First-principles data

## RbAlF4 (P4/mbm)
r2SCAN results
heat of formation: -3.7 eV per atom

## Ba16InGa7Nb8O48 (Fm-3m)
r2SCAN results
heat of formation: -2.9 eV per atom

## orthorhombic Ir3Ge2Te (Pnma, orthorhombic)
r2SCAN+rVV10 results
heat of formation: -0.2 eV per atom

## tetragonal PbYMn2Te8 (P4mm, tetragonal)
r2SCAN+rVV10 results
heat of formation: -0.6 eV per atom

## tetragonal CaF2 (P42/mnm, tetragonal)
r2SCAN results
heat of formation: -4.2 eV per atom
lab value: CaF2 (Fm-3m): formation enthalpy -1220 kJ/mol (298 K)

## orthorhombic Ca2Ni2Cd (Immm, orthorhombic)
r2SCAN results
heat of formation: -0.2 eV per atom

## monoclinic ordered ZnHf0.5Ti0.5N2 (Pc, monoclinic)
r2SCAN results
heat of formation: -1.1 eV per atom

## cubic KPtBi (P213, cubic)
r2SCAN results
heat of formation: -0.4 eV per atom

## hexagonal LiAlTa2O5 (P-6c2, hexagonal)
r2SCAN results
heat of formation: -2.5 eV per atom

## monoclinic Al4Si3O12 (C2/m, monoclinic)
r2SCAN results
heat of formation: -3.1 eV per atom

## rhombohedral Ru3OsSi4 (R-3m, rhombohedral)
r2SCAN results
heat of formation: -0.6 eV per atom

## cubic ordered Sn0.5Si0.5 (F-43m, cubic)
r2SCAN+rVV10 results
heat of formation: 0.1 eV per atom

## tetragonal Mg2FeF6 (P42/mnm, tetragonal)
r2SCAN+U results
heat of formation: -3.4 eV per atom

## orthorhombic LiAl4 (Cmmm, orthorhombic)
r2SCAN results
heat of formation: -0.1 eV per atom

## monoclinic Cs2RbBi2NbV2O12 (C2/c, monoclinic)
PBEsol results
heat of formation: -2.2 eV per atom

## 1T-ZrS2
r2SCAN+rVV10 results
heat of formation: -1.8 eV per atom
lab value: formation enthalpy -135.3 kcal/mol (298 K)